DFT results

nickeline (NiAs), (0001)-plane biaxial strain: +2.25%, cell clamped out of plane; DFT (LDA); frequency of the lowest Γ-point optical mode (negative values denote imaginary frequencies) 98.15 cm^-1